Ca2NiCoO6 in I4/m / r²SCAN+U / density: 4.70 g/cm3